{"formula": "Cs₅GeAs₃", "sg": "Pnma, No. 62", "case": "temperature: 300 K", "xc": "r²SCAN+rVV10", "phonon thermal conductivity [W/m-K]": 0.31, "phonon thermal conductivity of the isotopically pure crystal [W/m-K]": 0.31, "lattice thermal conductivity including grain-boundary scattering (100 nm grains) [W/m-K]": 0.28, "lattice thermal diffusivity (D_lat) [mm²/s]": 0.29, "volumetric heat capacity at constant volume [MJ/(m³ K)]": 1.05, "specific-heat-weighted anharmonic phonon linewidth in percent of frequency": 5.1}
{"formula": "ordered LiTa₀.₁₂₅Nb₀.₈₇₅O₃", "sg": "R3, No. 146", "case": "temperature: 600 K", "xc": "r2SCAN", "frequency below which phonons contribute 50% of κ_L [1/cm]": 72, "frequency below which phonons contribute 90% of κ_L [1/cm]": 280}
{"formula": "LiSmO2", "sg": "P21/c", "xc": "r2SCAN", "ΔH_f [eV atom⁻¹]": -3.1}
{"formula": "CsTmS2", "sg": "P63/mmc", "xc": "r²SCAN+rVV10 and r²SCAN", "averaged LO-phonon energy E_LO [meV]": 34}
{"formula": "hexagonal perovskite rubidium magnesium hydride", "xc": "r2SCAN", "remark": "without LO-TO splitting", "highest-frequency Γ mode without LO–TO splitting [1/cm]": 1332}
{"formula": "magnesium cadmium sulfide (Mg₅CdS₆)", "sg": "C2/m, No. 12", "xc": "r2SCAN", "root-mean-square displacement of Mg along one axis at 0 K [Å]": 0.060, "root-mean-square displacement of Cd along one axis at 0 K [Å]": 0.041, "root-mean-square displacement of S along one axis at 0 K [Å]": 0.051}
{"formula": "magnesium selenite (MgSeO₃)", "sg": "Pnma, No. 62", "xc": "r2SCAN", "root-mean-square displacement of Mg along one axis at 0 K [Å]": 0.053, "root-mean-square displacement of Se along one axis at 0 K [Å]": 0.035, "root-mean-square displacement of O along one axis at 0 K [Å]": 0.056}
{"formula": "strontium lanthanum vanadium oxide (Sr₂LaV₃O₉)", "sg": "C2/m, No. 12", "xc": "r²SCAN+U", "remark": "has imaginary modes; without LO-TO splitting", "highest-frequency Γ mode without LO–TO splitting [1/cm]": 737}